First-principles data

- Si substituting for C close to the interface between SiO2 and 4H-SiC(1-100), 2.1 Å into the 4H-SiC from interface 2, at a site bonded to 4 Si: HSE06 (remark: one site in one model; a metastable level; this method missed its lab check) vertical level above valence band of 4H-SiC (charge +1 to 0) 0.87 eV, relaxation energy after the vertical transition (charge +1 to 0) 0.53 eV, mass-weighted displacement ΔQ between the charge states (+1/0) 1.2 amu^½ Å